DFT results

[LAK ΔSCF on r²SCAN geometries] amorphous InGaZnO4, O atom (of a hydroxyl; neighbours Ga at 1.90 Å (which has 4 O), In at 2.29 Å (5 O); H at 0.985 Å; 0.98 Å from the defect) at interstitial H (charge +1; as a hydroxyl; nearest metals Ga at 2.4 Å, Zn at 2.5 Å, In at 2.7 Å, Ga at 2.8 Å and In at 3.1 Å) (remark: a learned potential made the glass; without the cell's charged background, about 0.2 eV higher per unit of positive charge): core-level O 1s binding-energy shift (relative to its element's mean in the defect-free film) = 1.32 eV